First-principles data

| Compound | Symmetry | System | Method | Result |
|---|---|---|---|---|
| Mg8TbGdAu2 | Cmmm, orthorhombic | - | PBE+U | lattice constant a 13.65 Å; lattice constant b 20.62 Å; lattice constant c 4.001 Å |
| YV2F11 | I4/mcm, tetragonal | - | PBE+U | lattice constant a 8.642 Å; lattice constant c 10.30 Å |
| Zn4S3Se | P3m1 | at 3 GPa | PBEsol | lattice constant a 3.788 Å; lattice constant c 12.43 Å; density 4.696 g/cm³; mean distance to the nearest neighbour 2.307 Å |
| Pb3Zr2TiO9 | Cm | +2.25% uniaxial strain along [001] | PBE | lattice constant a 10.16 Å; lattice constant b 5.817 Å; lattice constant c 7.332 Å; density 7.635 g/cm³; mean distance to the nearest neighbour 2.069 Å; shortest distance from Zr to its first shell of neighbours 2.001 Å |
| ordered Sn0.1Si0.4Ge0.5 | Cm, monoclinic | +2.4% equibiaxial strain in (010) | PBE | lattice constant a 13.73 Å; lattice constant b 4.008 Å; lattice constant c 10.15 Å; density 4.058 g/cm³; mean distance to the nearest neighbour 2.479 Å; shortest distance from Ge to its first shell of neighbours 2.455 Å |
| HfVNbN3 | Imm2 | at 16 GPa | PBEsol | lattice constant a 3.012 Å; lattice constant b 4.272 Å; lattice constant c 9.154 Å; density 10.27 g/cm³; mean distance to the nearest neighbour 2.094 Å |
| ordered Sn0.3Ge0.3Si0.4 | Imm2, orthorhombic | -0.75% equibiaxial strain in (001) | PBE | lattice constant a 4.111 Å; lattice constant b 4.140 Å; lattice constant c 29.95 Å; density 4.472 g/cm³; mean distance to the nearest neighbour 2.503 Å; shortest distance from Ge to its first shell of neighbours 2.459 Å |
| Cs2KMn3F9 | R3m | - | PBE+U | lattice constant a 6.321 Å; lattice constant c 23.89 Å |